Formula & Case & Functional & Remark & Result \\
\hline
O_i at the CoSi2(111)/Si(111) interface, type A & sheet concentration of 1.95×10¹⁴ atoms/cm² & HSE06 & the contact is strongly strained; a lone dopant may differ; an idealized interface; the same calculation in r2SCAN failed its lab check & segregation energy relative to bulk silicon -0.37 eV; E_seg (relative to bulk CoSi2) -1.53 eV; solute partitioning energy from silicon into CoSi2 1.16 eV \\
Sn substituting for Si at the type-B NiSi2(111)/Si(111) interface & sheet concentration of 1.95×10¹⁴ atoms/cm² & HSE06 & an idealized interface; the same calculation in r2SCAN failed its lab check & segregation energy relative to bulk silicon -0.31 eV; E_seg (relative to bulk NiSi2) -0.76 eV; solute partitioning energy from silicon into NiSi2 0.46 eV; dopant-induced shift of the electron Schottky barrier -0.11 eV \\
tellurium occupying the phosphorus site at the boundary between the In0.5Al0.5P layer and the underlying In0.5Ga0.5P(001) & sheet concentration of 1.55×10¹⁴ atoms/cm² & r²SCAN & - & E_seg (relative to bulk In0.5Ga0.5P) 0.04 eV; E_seg (relative to bulk In0.5Al0.5P) -0.10 eV; E(dopant in In0.5Al0.5P) − E(dopant in In0.5Ga0.5P) 0.14 eV \\
Se in place of As or P at the interface of In0.5Ga0.5As on InP(001) & 0.72×10¹⁴ per cm² & r²SCAN & - & E_seg (relative to bulk InP) -0.05 eV; E_seg (relative to bulk In0.5Ga0.5As) -0.01 eV \\
Cl as an interstitial at the interface of PtSi(001) on Si(001) & 0.84×10¹⁴ per cm² & r²SCAN & another sort of site lies lower; an idealized interface; this method failed its lab check & segregation energy relative to bulk silicon -3.17 eV; E_seg (relative to bulk PtSi) -4.56 eV; solute partitioning energy from silicon into PtSi 1.38 eV \\
interfacial Ir_Ni in NiSi(001)/Si(001) & sheet concentration of 1.12×10¹⁴ atoms/cm² & r²SCAN & the contact is strongly strained; an idealized interface; this method failed its lab check & E_seg (relative to bulk NiSi) -0.09 eV \\
Si0.5Ge0.5/Si(110) heterojunction with Cu incorporated interstitially at the interface & sheet concentration of 0.6×10¹⁴ atoms/cm² & r²SCAN & the alloy is an ordered stand-in & segregation energy relative to bulk silicon 0.01 eV; E_seg (relative to bulk Si0.5Ge0.5) -0.19 eV \\
interfacial Pt_Ni in NiSi2(001)/Si(001) & sheet concentration of 1.69×10¹⁴ atoms/cm² & HSE06 & this method puts another site lower; an idealized interface; the same calculation in r2SCAN failed its lab check & E_seg (relative to bulk NiSi2) -0.02 eV; dopant-induced shift of the electron Schottky barrier -0.05 eV \\
S_Si substitutional impurity at the TiSi(010)∥Si(110) interface & sheet concentration of 1.59×10¹⁴ atoms/cm² & r²SCAN & the contact is strongly strained; an idealized interface; this method failed its lab check & segregation energy relative to bulk silicon -2.40 eV; E_seg (relative to bulk TiSi) -0.95 eV; solute partitioning energy from silicon into TiSi -1.45 eV \\
GaAs/Ge(110) heterojunction with Cl incorporated interstitially at the interface & sheet concentration of 1.46×10¹⁴ atoms/cm² & HSE06 & - & segregation energy relative to bulk germanium -0.39 eV \\
Si-on-Si0.75Ge0.25(001) heterojunction with In incorporated on an interfacial Ge or Si lattice site & sheet concentration of 1.66×10¹⁴ atoms/cm² & r²SCAN & the alloy is an ordered stand-in & E_seg (relative to bulk Si0.75Ge0.25) -0.03 eV; segregation energy relative to bulk silicon -0.16 eV; energy of transfer from bulk Si0.75Ge0.25 to bulk silicon 0.13 eV \\
La dopant on the interfacial Co site of the CoSi2(001)/Si0.5Ge0.5(001) contact & sheet concentration of 1.62×10¹⁴ atoms/cm² & r²SCAN & another sort of site lies lower; the contact is strongly strained; a lone dopant may differ; an idealized interface; this method failed its lab check & E_seg (relative to bulk CoSi2) -2.98 eV \\
zirconium substitution for titanium at the TiSi(101)/Si(001) interface & sheet concentration of 1.69×10¹⁴ atoms/cm² & r²SCAN & an idealized interface; this method failed its lab check & E_seg (relative to bulk TiSi) -0.04 eV; dopant-induced shift of the electron Schottky barrier -0.01 eV \\
S in place of Si at the interface of CoSi2(111) on Si(111), type B & 1.95×10¹⁴ per cm² & r²SCAN & the contact is strongly strained; a lone dopant may differ; an idealized interface; this method failed its lab check & segregation energy relative to bulk silicon -1.59 eV; E_seg (relative to bulk CoSi2) -1.72 eV \\